RbCaCl3 (space group P4/mbm), (101) surface, 8.7 Å film by HSE12 => electron affinity 1.84 eV